{"compound": "lead cadmium tin selenide (PbCdSn₂Se₄)", "space_group": "P2/m", "system": "uniaxially strained by +1.5% along [100], zero transverse strain", "method": "PET-MAD-S 1.6 (machine-learned potential)", "remark": "without LO-TO splitting", "maximum zone-center phonon frequency (no LO-TO splitting) [1/cm]": 145}